Calculated properties

With r2SCAN, we obtain for a substitutional Rh impurity at the Pb site in tetragonal PbTiO3 a distance from the Rh atom to its nearest neighbour, O (charge 0) of 2.03 Å, a displacement of the Rh atom from the lattice site (charge 0) of 1.69 Å, a distance from the Rh atom to its nearest neighbour, O (charge -1) of 2.04 Å and a displacement of the Rh atom from the lattice site (charge -1) of 1.58 Å.